N on O's site in amorphous InGaZnO4 of low density (5.53 g/cm³), at an O site originally bonded to Zn at 1.98 Å, In at 2.15 Å, In at 2.40 Å, In at 2.40 Å / HSE06 hybrid DFT (remark: a learned potential made the glass; not checked against measurements, and a related check on crystals missed; the RPA puts such levels lower in energy; one site in one model) / transition level below conduction band (+1/-1): 0.35 eV